Calculated properties

- Zr4PbC2Se (P-6m2): r²SCAN volume 17.6 Å³ per atom
- CdHg3STe3 (Amm2), +2% biaxial strain in the (001) plane: optPBE-vdW energy relative to the unstrained cell 2.225 meV/atom, mean in-plane stress, positive in tension 0.522 GPa
- Mn-Au compound Mn5Au (Cmmm, No. 65): r²SCAN density of states within about 0.4 eV of the Fermi level 0.648 states/eV per atom, shear modulus (Hill average) 47.53 GPa, Young's modulus (Hill average) 120.9 GPa, largest spin moment on one atom 4.255 μB, Poisson's ratio (Hill average) 0.272, longitudinal speed of sound in a polycrystal 4.217 km/s
- AlIn5N4As2 (P3m1, No. 156): PET-OMAD-S (machine-learned potential) shear modulus (Hill average) 20.50 GPa, Young's modulus (Hill average) 57.27 GPa, elastic constant C11 115.3 GPa, elastic constant C12 79.96 GPa, elastic constant C13 68.82 GPa, elastic constant C33 174.4 GPa
- PbMn2F6 (P-31m), spins alternating (11-20) planes: SCAN+rVV10 volume 15.2 Å³ per atom
- sodium cadmium indium sulfide NaCd2InS4 (I-42m, No. 121): GGA-PBEsol volume 25.6 Å³ per atom
- Sc2S2Se (Immm, No. 71), +1.5% shear deformation between [001] and [100]: GLLB-SC mean electron mass 0.49 electron masses
- Sc-Ni compound ScNi2 (Fd-3m, No. 227): GGA-PBEsol Poisson's ratio (Hill average) 0.305, longitudinal speed of sound in a polycrystal 6.108 km/s, transverse speed of sound in a polycrystal 3.235 km/s, elastic Debye temperature 455.8 K
- lanthanum scandium oxide LaScO3 (Imma, No. 74): GGA-PBEsol energy of formation -3.63 eV per atom
- CrPt7 (Fm-3m): LAK (remark: doubtful) spin polarisation near the Fermi level -2.58 %
- Pb6SnSSe6 (R3m): r²SCAN-L (remark: doubtful: it includes the strain energy of another functional's geometry) energy of formation -0.63 eV per atom
- indium telluride In7Te (Fm-3m, No. 225), under uniaxial strain of +0.75% in the [110] direction: DFT-LDA (remark: doubtful: the k-mesh, or the interpolation on it, may be too coarse) density of states within about 0.2 eV of the Fermi level 0.380 states/eV per atom